When antipolar orthorhombic (Pbca) Hf0.5Zr0.5O2 with Sc on 12.5% of the cation sites and W on 6.25% of the cation sites (stress-free, one quasi-random Hf13Zr13Sc4W2O64 cell) is calculated with HSE06 on r2SCAN+rVV10 geometries (remark: not checked against measurements), the highest occupied level relative to that of the polar Pca2_1 phase, aligned at the anions is -0.10 eV and the lowest unoccupied level relative to that of the polar Pca21 phase, aligned at the anions is -0.12 eV.
We ran HSE06 on r2SCAN+rVV10 geometries on antipolar orthorhombic Pbca HfO$_2$ with cation fractions of 6.25% lanthanum and 6.25% phosphorus (fully relaxed, single Hf$_{28}$La$_2$P$_2$O$_{64}$ SQS) (remark: not checked against measurements; the polar phase is strongly distorted) and found that its highest occupied level relative to that of the polar Pca2_1 phase, aligned at the anions is 0.24 eV and its lowest unoccupied level relative to that of the polar Pca21 phase, aligned at the anions is -0.10 eV.
When tetragonal (P42/nmc) ZrO2 with Ca on 6.25% of the cation sites and Nb on 12.5% of the cation sites (stress-free, one quasi-random Zr26Nb4Ca2O64 cell) is calculated with HSE06 on r2SCAN+rVV10 geometries (remark: not checked against measurements), the highest occupied level relative to that of the polar Pca2_1 phase, aligned at the anions is -0.04 eV and the lowest unoccupied level relative to that of the polar Pca21 phase, aligned at the anions is 0.00 eV.
We ran HSE06 on r2SCAN+rVV10 geometries on antipolar orthorhombic Pbca ZrO$_2$ with cation fractions of 6.25% magnesium and 6.25% tungsten (fully relaxed, single Zr$_{28}$Mg$_2$W$_2$O$_{64}$ SQS) (remark: not checked against measurements) and found that its highest occupied level relative to that of the polar Pca2_1 phase, aligned at the anions is -0.11 eV and its lowest unoccupied level relative to that of the polar Pca21 phase, aligned at the anions is -0.10 eV.